- Sc₄V₂Ge₃C₃ [C2/c]: DFT (r2SCAN) worst-axis ρ_0λ 54.2 ×10⁻¹⁶ Ω m²
- Nb₆PtSb [Pm3̄]: DFT (r2SCAN) net magnetization 0.2 μB/atom